First-principles data

formula  symmetry  case  functional  remark  ²⁹Si A-tensor principal component of least magnitude [MHz]  ²⁹Si principal hyperfine coupling constant (intermediate in magnitude) [MHz]  largest-magnitude principal value of the ²⁹Si hyperfine tensor [MHz]
4H-silicon carbide  P63mc  Ta-on-Si substitution (Ta_Si), 4H polytype, charge 0, spin 1/2, on the quasi-cubic site of Si, about C1 symmetry, nucleus: Si with 4 C at 1.87 to 1.90 Å, 3.21 Å from the atom with the most spin  HSE06  not fully relaxed; the isotropic part lacks core polarization  -63.2  -63.8  -71.7